r²SCAN gives Ti<sub>4</sub>WMn<sub>5</sub> (space group P4/mmm, tetragonal) an atomic volume of 13.4 Å^3/atom.